formula, space group, theory, result
SrCuMnSe3, P21/m, DFT (r2SCAN), Cu 3d orbital occupancy per atom 9.7; mean energy of the filled copper 3d states measured from the Fermi level -2.31 eV; Mn 3d orbital occupancy per atom 5.3; mean energy of the filled manganese 3d states measured from the Fermi level -3.35 eV; Se 4p orbital occupancy per atom 5.0; mean energy of the filled selenium 4p states measured from the Fermi level -2.90 eV
Cs2CuMnBr6, No. 129, r²SCAN+U+rVV10, saturation magnetization 0.16 T